{"compound": "In3Al2P3Sb2", "space_group": "R3m", "system": "on the lattice of In3Al2As3Sb2", "method": "r2SCAN", "lowest zone-center optical phonon frequency (negative if imaginary) [cm^-1]": 33.55}
{"compound": "Fr1 O4 Rb2 Ta1", "space_group": "I-42m", "system": "lattice parameters set to FrK2TaO4 values", "method": "PBEsol", "remark": "without LO-TO splitting", "maximum zone-center phonon frequency (no LO-TO splitting) [cm^-1]": 839}
{"compound": "wurtzite GaAs", "space_group": "P63mc", "system": "-3% (11-20) biaxial strain", "method": "r2SCAN", "strain energy [meV atom⁻¹]": 21.29, "average in-plane stress (tensile positive) [GPa]": -5.090}
{"compound": "Ti2AlSiGe", "space_group": "Imm2", "method": "optPBE-vdW", "average DOS within approximately ±0.2 eV of the Fermi level [states/eV per atom]": 0.577}